Crystal, Space group, System, Theory, (V − V_0)/V_0 [%]
rhombohedral Zr3BaO6, R32, 15 GPa, DFT-PBEsol, -8.177
tetragonal V4TiHfH8, I-4, 8 GPa, DFT-r2SCAN, -4.069
trigonal Se, -, 2 GPa, PBE+D3(BJ), -6.466
hexagonal ordered NiAs0.5Sb0.5, P-6m2, 2 GPa, DFT-PBEsol, -1.346
B2NP, P3m1, at 3 GPa, r²SCAN+D3(BJ), -4.839
Sn3S2Se4, R3, at 2 GPa, PBE+D3(BJ), -5.312
La2Ag2Ti3O10, I4/mmm, at 10 GPa, DFT (LDA), -5.449
tetragonal ZnPbTe2, I4/mcm, 4 GPa, DFT-PBEsol, -6.823
trigonal W3Ti2NbN6, P3m1, 10 GPa, DFT-r2SCAN, -2.698
hexagonal VHf, P-6m2, 20 GPa, DFT-PBEsol, -12.68
stannite CoCu2SiS4, -, 2.5 GPa, DFT-PBEsol, -2.473
tetragonal MnBaPAs, I4/mmm, 2 GPa, DFT-PBEsol, -3.294